Calculated properties

r2SCAN run on CaMg2Cu (Cmcm, No. 63) finished: optical absorption per unit volume of a small spherical particle in water between 400 and 700 nm = 20 μm²/μm³, optical absorption per unit volume of a small spherical particle in water between 700 and 1350 nm = 4.0 μm²/μm³
r2SCAN+rVV10 run on Sr2AgAs (Amm2) finished: optical absorption per unit volume of a small spherical particle in water between 400 and 700 nm = 14 μm²/μm³, optical absorption per unit volume of a small spherical particle in water between 700 and 1350 nm = 4.9 μm²/μm³
r2SCAN run on CaCu3Ge (Cmcm, No. 63) finished: optical absorption per unit volume of a small spherical particle in water between 400 and 700 nm = 27 μm²/μm³, optical absorption per unit volume of a small spherical particle in water between 700 and 1350 nm = 4.3 μm²/μm³
r2SCAN run on Y3Co2Si7 (Amm2, No. 38) finished: optical absorption per unit volume of a small spherical particle in water between 400 and 700 nm = 12 μm²/μm³, optical absorption per unit volume of a small spherical particle in water between 700 and 1350 nm = 5.6 μm²/μm³
r2SCAN run on YSc3Mg4 (P4/mmm, No. 123) finished: optical absorption per unit volume of a small spherical particle in water between 400 and 700 nm = 23 μm²/μm³, optical absorption per unit volume of a small spherical particle in water between 700 and 1350 nm = 7.0 μm²/μm³
r2SCAN run on SrLaMg10 (Pmmm) finished: optical absorption per unit volume of a small spherical particle in water between 400 and 700 nm = 15 μm²/μm³, optical absorption per unit volume of a small spherical particle in water between 700 and 1350 nm = 3.9 μm²/μm³
r2SCAN run on In3Al (R-3m, No. 166) finished: optical absorption per unit volume of a small spherical particle in water between 400 and 700 nm = 2.5 μm²/μm³, optical absorption per unit volume of a small spherical particle in water between 700 and 1350 nm = 0.68 μm²/μm³
r2SCAN run on SrPdCu2Si (Imm2, No. 44) finished: optical absorption per unit volume of a small spherical particle in water between 400 and 700 nm = 25 μm²/μm³, optical absorption per unit volume of a small spherical particle in water between 700 and 1350 nm = 6.6 μm²/μm³
r2SCAN run on CaY2Au4Zn (R-3m) finished: optical absorption per unit volume of a small spherical particle in water between 400 and 700 nm = 27 μm²/μm³, optical absorption per unit volume of a small spherical particle in water between 700 and 1350 nm = 4.8 μm²/μm³
r2SCAN run on Ag4Zn (I4/mmm, No. 139) finished: optical absorption per unit volume of a small spherical particle in water between 400 and 700 nm = 37 μm²/μm³, optical absorption per unit volume of a small spherical particle in water between 700 and 1350 nm = 0.98 μm²/μm³
r2SCAN run on LaCu6Ga6 (Immm, No. 71) finished: optical absorption per unit volume of a small spherical particle in water between 400 and 700 nm = 13 μm²/μm³, optical absorption per unit volume of a small spherical particle in water between 700 and 1350 nm = 4.2 μm²/μm³
r2SCAN run on Cu4AuSi (Imma, No. 74) finished: optical absorption per unit volume of a small spherical particle in water between 400 and 700 nm = 20 μm²/μm³, optical absorption per unit volume of a small spherical particle in water between 700 and 1350 nm = 2.3 μm²/μm³
r2SCAN run on BaMgAg4Zn2 (R-3m, No. 166) finished: optical absorption per unit volume of a small spherical particle in water between 400 and 700 nm = 25 μm²/μm³, optical absorption per unit volume of a small spherical particle in water between 700 and 1350 nm = 2.2 μm²/μm³
r2SCAN run on Ba2Zn3Sn (Fmmm, No. 69) finished: optical absorption per unit volume of a small spherical particle in water between 400 and 700 nm = 23 μm²/μm³, optical absorption per unit volume of a small spherical particle in water between 700 and 1350 nm = 7.9 μm²/μm³
r2SCAN run on Y2TaIr3 (P63/mmc) finished: optical absorption per unit volume of a small spherical particle in water between 400 and 700 nm = 12 μm²/μm³, optical absorption per unit volume of a small spherical particle in water between 700 and 1350 nm = 5.5 μm²/μm³
r2SCAN run on Ca2N2Br (C2/c, No. 15) finished: optical absorption per unit volume of a small spherical particle in water between 400 and 700 nm = 1.4 μm²/μm³, optical absorption per unit volume of a small spherical particle in water between 700 and 1350 nm = 18 μm²/μm³
r2SCAN run on Ba2MgZn5 (P1) finished: optical absorption per unit volume of a small spherical particle in water between 400 and 700 nm = 19 μm²/μm³, optical absorption per unit volume of a small spherical particle in water between 700 and 1350 nm = 5.0 μm²/μm³
r2SCAN run on SrCaAgAu (F-43m, No. 216) finished: optical absorption per unit volume of a small spherical particle in water between 400 and 700 nm = 34 μm²/μm³, optical absorption per unit volume of a small spherical particle in water between 700 and 1350 nm = 12 μm²/μm³
r2SCAN run on Fe2CoSi (P4mm, No. 99) finished: optical absorption per unit volume of a small spherical particle in water between 400 and 700 nm = 11 μm²/μm³, optical absorption per unit volume of a small spherical particle in water between 700 and 1350 nm = 3.7 μm²/μm³
r2SCAN run on Ca2Tl2N (P-3m1, No. 164) finished: optical absorption per unit volume of a small spherical particle in water between 400 and 700 nm = 19 μm²/μm³, optical absorption per unit volume of a small spherical particle in water between 700 and 1350 nm = 4.0 μm²/μm³
r2SCAN run on Ca2PtGe3 (Cm, No. 8) finished: optical absorption per unit volume of a small spherical particle in water between 400 and 700 nm = 13 μm²/μm³, optical absorption per unit volume of a small spherical particle in water between 700 and 1350 nm = 4.8 μm²/μm³
r2SCAN run on SrMgCuSi2 (I-4m2, No. 119) finished: optical absorption per unit volume of a small spherical particle in water between 400 and 700 nm = 14 μm²/μm³, optical absorption per unit volume of a small spherical particle in water between 700 and 1350 nm = 9.1 μm²/μm³
r2SCAN run on Cu2InSi (P2_1/m, No. 11) finished: optical absorption per unit volume of a small spherical particle in water between 400 and 700 nm = 11 μm²/μm³, optical absorption per unit volume of a small spherical particle in water between 700 and 1350 nm = 3.6 μm²/μm³
r2SCAN run on SmMgPt (P-62m) finished: optical absorption per unit volume of a small spherical particle in water between 400 and 700 nm = 23 μm²/μm³, optical absorption per unit volume of a small spherical particle in water between 700 and 1350 nm = 6.3 μm²/μm³
r2SCAN run on Cu9Fe9S16 (P-42m, No. 111) finished: optical absorption per unit volume of a small spherical particle in water between 400 and 700 nm = 25 μm²/μm³, optical absorption per unit volume of a small spherical particle in water between 700 and 1350 nm = 3.5 μm²/μm³
r2SCAN run on Mg4ZnIn7 (P-3m1, No. 164) finished: optical absorption per unit volume of a small spherical particle in water between 400 and 700 nm = 4.9 μm²/μm³, optical absorption per unit volume of a small spherical particle in water between 700 and 1350 nm = 1.5 μm²/μm³
r2SCAN run on PdPt3Ga4 (R3, No. 146) finished: optical absorption per unit volume of a small spherical particle in water between 400 and 700 nm = 12 μm²/μm³, optical absorption per unit volume of a small spherical particle in water between 700 and 1350 nm = 4.3 μm²/μm³
r2SCAN run on Mn2Fe (I4/mmm, No. 139) finished: optical absorption per unit volume of a small spherical particle in water between 400 and 700 nm = 13 μm²/μm³, optical absorption per unit volume of a small spherical particle in water between 700 and 1350 nm = 4.3 μm²/μm³
r2SCAN run on CaYB12 (Fm-3m, No. 225) finished: optical absorption per unit volume of a small spherical particle in water between 400 and 700 nm = 4.5 μm²/μm³, optical absorption per unit volume of a small spherical particle in water between 700 and 1350 nm = 22 μm²/μm³
r2SCAN run on Pd6AuGa2 (Fmmm, No. 69) finished: optical absorption per unit volume of a small spherical particle in water between 400 and 700 nm = 22 μm²/μm³, optical absorption per unit volume of a small spherical particle in water between 700 and 1350 nm = 5.1 μm²/μm³
r2SCAN run on Sc2RhAu (P4/mmm) finished: optical absorption per unit volume of a small spherical particle in water between 400 and 700 nm = 25 μm²/μm³, optical absorption per unit volume of a small spherical particle in water between 700 and 1350 nm = 7.3 μm²/μm³
r2SCAN+rVV10 run on Ag2TeSe2 (C2/m, No. 12) finished: optical absorption per unit volume of a small spherical particle in water between 400 and 700 nm = 8.7 μm²/μm³, optical absorption per unit volume of a small spherical particle in water between 700 and 1350 nm = 3.4 μm²/μm³